NaCl (100) on top of IrP3 (100) | r2SCAN+rVV10 | work of separation: 0.244 J/m² | shortest distance across: 3.05 Å | interface dipole: -0.131 eV
Al (110) on top of TiH2 (101) | r2SCAN+rVV10 | work of separation: 1.59 J/m² | shortest distance across: 1.84 Å | contact potential: 0.0733 eV
bilayer In2Te5 (group 15) | r2SCAN+rVV10 (remark: this method failed a lab check: work of separation) | work of separation: 0.285 J/m²
Ni3Sn4 (001) on top of SrTiO3 (100) | r2SCAN+rVV10 (remark: this method failed a lab check: work of separation) | work of separation: 1.26 J/m²
In3ClF2 (P21/m) | HSE06 with spin-orbit coupling where it matters, averaged at 300 K | mean hole mass in HSE06: 0.46 mₑ
BAs (111)A contacted by Fe (111), lattice match 3 | r2SCAN+rVV10 with HSE06 band edges (remark: this method failed a lab check: a barrier's change between two metals on one substrate) | electron barrier: 0.946 eV | hole barrier: 0.809 eV
BaCl2 (001)/Li2S (111) | r2SCAN+rVV10 with HSE06 band edges | valence offset (film less substrate): -1.47 eV | conduction offset (film less substrate): 0.458 eV
Hf3Nb2Al3N (P63/mcm) | r2SCAN | density: 9.03 g/cm³ | energy above competing phases: 10 meV/atom | cohesive energy: 6.06 eV/atom | states at Fermi level: 0.66 per eV per atom